Calculated properties

formula & case & method & remark & result \\
\hline
wurtzite aluminum nitride & boron dopant on an aluminum site complexed with a lithium dopant on an aluminum site, charge -1, spin 1/2, about C1 symmetry, nucleus: Al with 4 N at 1.88 to 1.93 Å, 4.31 Å from the atom with the most spin & DD-PBE0 on HSE06 geometries & - & quadrupole coupling constant C$_{Q}$(²⁷Al) 2.89 MHz; N↑ − N↓ in the atom's Voronoi cell 0.010 electrons \\
CH$_{3}$CH$_{2}$CH$_{2}$* dissociating to CH$_{3}$CH$_{2}$CH* + H* on Al/Cu-terminated η2-CuAl(001) (b < c < a) & - & RPBE//rev-vdW-DF2 & the barrier may be too low, as DFT didn't follow the whole path & forward barrier E$_{a}$,fwd, referenced to the adsorbed reactant 1.93 eV \\
I-doped ZnTe (F-43m, 2.8×10²⁰ cm⁻³, 1.56% of Te sites substituted) & periodic array of neutral dopants, at the undoped r2SCAN+rVV10 lattice, no spin-orbit coupling & TASK on r2SCAN geometries & not checked against measurements & conduction band energy at the L point with respect to the CBM in the pristine host 0.262 eV; doping shift ΔE$_{L}$ − ΔE$_{c}$ of the CB valley at L relative to the band edge 0.007 eV \\
cleavage of the Si–Si bond in the Si cluster model SiF$_{3}$-SiH$_{2}$OH by HF in water & 3 further explicit waters, etchant at 1 mol/L, associative path & DLPNO-CCSD(T)/CBS//B3LYP-D4 plus ωB97M-V/SMD solvation & this method missed its lab check & activation free energy at 25 °C (largest rise from the reactants or any earlier minimum, on or off the pathway) 96.8 kJ mol⁻¹; lg(k/s⁻¹) per bond from Eyring theory at 25 °C and c(etchant) = 1 mol/L -4.2 \\